Computed values

## neutral Sb atom interacting with a second neutral Sb atom in vacuum, lowest electronic state found, relative to the separate atoms
scalar-relativistic LDA results
remark: not checked against measurements
interaction energy (1.4 Å apart): 51.32 eV
interaction energy (1.5 Å apart): 33.14 eV
interaction energy (1.6 Å apart): 20.77 eV
interaction energy (1.8 Å apart): 6.366 eV
interaction energy (2 Å apart): -0.406 eV
interaction energy (2.2 Å apart): -3.293 eV